Simulation summary

Within PBE0-D3(BJ), the gas-phase reaction Pb(NMe2) → Pb + NMe2 is found to have an initial-state Pb-N bond length for the ligand that is lost of 2.125 Å, a total Wiberg-Mayer bond order to the leaving ligand of 1.12, a relaxed bond force constant k_relaxed for the bond that dissociates of 247 N/m, a Bader fragment charge of the leaving ligand before dissociation of -0.47 e and an electronic dissociation energy to unrelaxed fragments of 225 kJ/mol.
Within PBE0-D3(BJ), the gas-phase reaction Pb(NEtMe)2 → Pb(NEtMe) + NEtMe is found to have an initial-state Pb-N bond length for the ligand that is lost of 2.140 Å, a total Wiberg-Mayer bond order to the leaving ligand of 0.97, a relaxed bond force constant k_relaxed for the bond that dissociates of 230 N/m, a Bader fragment charge of the leaving ligand before dissociation of -0.50 e and an electronic dissociation energy to unrelaxed fragments of 225 kJ/mol.